First-principles data

Formula	Theory	Remark	Segregation energy from the W lattice interior, most stable bulk site as reference (negative = stable segregation) [eV]
Si diffusion along the Σ5 (001) twist grain boundary in bcc W	r²SCAN	this method missed its lab check	-1.63